- Ag3Cu2 in R-3m, Pt substituting for Ag (next to 12 Ag), 1 in 21: DFT-r2SCAN lattice constant a 2.795 Å, lattice constant c 33.38 Å, mean distance from the doped site to its 12 nearest neighbours 2.847 Å, change in volume per atom -0.437 %
- MnIr2Co in P4/mmm, vanadium substitutional on Mn, site fraction 1/8: DFT-r2SCAN (remark: doubtful: the cells may be in different spin or electronic states, so their differences needn't come from the stated change) density of states within about 0.4 eV of the Fermi level 0.882 states/eV per atom, spin polarisation near the Fermi level 20.68 %, net spin moment of the cell 23.69 μB
- TaMnIr2 in P4/mmm, Pb substitutional on Ta (Pb_{Ta}), site fraction 1/8: PBEsol+DMFT largest lasting moment of a d shell in the paramagnet 2.469 μB, largest instantaneous moment of a d shell 2.942 μB
- TaSn2Se6, neutral Se-site vacancy (V_{Se}) (next to 3 Sn) in a sheet, 27-atom supercell, referenced to the pure elements: DFT-HSE06 (remark: doubtful: it includes the strain energy of another functional's geometry) formation energy 0.7 eV
- BaMgS2O8 in R-3: DFT-r2SCAN calculated widest gap near the Fermi level 7.011 eV, calculated gap between filled and empty levels 7.011 eV
- Hf3MnRu2 in P4/mmm: DFT-PBEsol volume 16 Å³/atom
- Y8O3N in C222: DFT-r2SCAN density 5.267 g/cm³, mean distance to the nearest neighbour 2.384 Å, lattice constant a 6.736 Å, lattice constant b 10.74 Å, lattice constant c 6.737 Å, mean distance from O to its 6 nearest neighbours 2.431 Å
- Ti3Nb3Al10 in Cmmm, neutral Ti-site vacancy (V_{Ti}) (next to 8 Al and 4 Ti), calculated in a cell of 32 atoms: DFT (LDA) density of states within about 0.4 eV of the Fermi level 0.588 states/eV per atom
- RhCoZnSn in F-43m: SCAN+rVV10 density of states within about 0.4 eV of the Fermi level 0.417 states/eV per atom, spin polarisation near the Fermi level 0.13 %, largest spin moment on one atom 1.446 μB
- WN2 in Fd-3m, Ta substitutional on W (Ta_{W}), site fraction 1/8: DFT-PBEsol (remark: doubtful) net spin moment of the cell 0.138 μB, largest spin moment on one atom 0.012 μB
- Sr2PtZn7 in P-4m2, neutral antisite Pt on the Zn sublattice (Pt_{Zn}) (site 1 of 5), calculated in a cell of 30 atoms: DFT-r2SCAN mean outward shift of the defect site's first shell of neighbours -0.005 Å, largest shift of a host atom 0.230 Å
- (001) VCr2Pt8 surface in Immm, 11.5 Å thick: r²SCAN+rVV10 (remark: doubtful: it includes the strain energy of another functional's geometry) surface energy 2.4 J/m2